Computed values

PET-OMat-S+D3(BJ) (machine-learned potential) gives Si2GeN4 (space group Fd-3m) an E_mix (ref. Si3N4 and Ge3N4, both Fd-3m) of -51.36 meV atom⁻¹.

r2SCAN predicts that LaNb2O8Y (space group P2, No. 3) has an E_form of -3.49 eV per atom.